Computed values

Q: What does RPBE give for NdIr2 [Fd-3m] (slab: large)?
A: The RPBE adsorption energy of N relative to that of O is 0.45 eV.